DFT results

Crystal	Space group	Case	Method	Result
Ag2PtF6(01-12) surface	R-3	outermost layer F, subsurface Ag, from the bulk band edges	HSE06	ionisation energy 9.06 eV
Y3ScO6	Cmc21	yttrium-site vacancy (V_{Y}), site multiplicity 8, Wyckoff letter b, coordinates 0.2, 0.39, 0.05	HSE06	(2+/+) defect level above the top of the valence band 0.53 eV; (2+/+) defect level below the bottom of the conduction band 4.86 eV; (+/0) defect level above the top of the valence band 1.11 eV; (+/0) defect level below the bottom of the conduction band 4.28 eV; (0/−) defect level above the top of the valence band 1.17 eV; (0/−) defect level below the bottom of the conduction band 4.22 eV